a Ge dangling bond (backed by two Ge and one Si) near the interface of SiO2 on relaxed Si0.25Ge0.75(001), 0.5 Å into the Si0.25Ge0.75 from interface 2, total charge 0, reaction: Ge• + HF → Ge-F + H
functional: r²SCAN
remark: one path at one site in one model; the released atom ends up bonded, not free; not checked against measurements
initial-state energy, EIS, with the lone neutral dangling bond and HF in the gas phase as the energy zero: -0.15 eV
relative energy of the transition state (zero: separated neutral dangling bond and HF gas molecule): 1.06 eV
EFS relative to neutral DB + HF(g): -0.33 eV